First-principles data

crystal  space group  functional  result
Cr2Ta3C  P4132  PBE  maximum site-projected spin moment 0.000 μB
ZnSn4O5  R-3m  PBEsol  average DOS within approximately ±0.2 eV of the Fermi level 0.081 states/eV per atom